Calculated properties

1. interstitial O near the interface of amorphous Al2O3 on amorphous InGa3Zn2O8, 6.9 Å into the amorphous InGa3Zn2O8 from interface 2, bonded to 2 O at charge +2, bonded to 1 Ga + 2 In at charge -2: HISS (remark: one site in one model; a metastable level in HSE06; includes a wider rearrangement of the stack; the defect moves or rebonds away from this site; its depth differs with its charge; the same calculation in HSE06 missed its lab check) thermodynamic transition level ε(+1/-2) relative to the valence band maximum of amorphous InGa3Zn2O8 2.15 eV
2. interstitial O near the a-HfO2/a-InGa3Zn2O8 interface, 3.1 Å into the amorphous HfO2 from interface 1, bonded to 1 Hf + 2 O at charge +2, bonded to 4 Hf at charge -2: HISS (remark: one site in one model; includes a wider rearrangement of the stack; the defect moves or rebonds away from this site; not converged with the cell's size; its depth differs with its charge; the same calculation in HSE06 missed its lab check) thermodynamic transition level ε(0/-2) relative to the valence band maximum of amorphous InGa3Zn2O8 2.64 eV